DFT results

Calculations on BiCa4AsBr2 (P2/m) with r2SCAN+rVV10 yield a mean Bader charge (Ca) of 1.45 e, a mean Bader charge (Bi) of -1.92 e, a mean Bader charge (As) of -2.04 e and a mean Bader charge (Br) of -0.91 e.